Simulation summary

1. InBi (P4/nmm): r2SCAN+D3(BJ) average DOS within approximately ±0.2 eV of the Fermi level 0.221 states/eV per atom, Fermi velocity averaged over the Fermi surface 6.451 10⁵ m/s
2. ZrFe₄Pd (F4̄3m): MS1 volume per atom 14 A^3/atom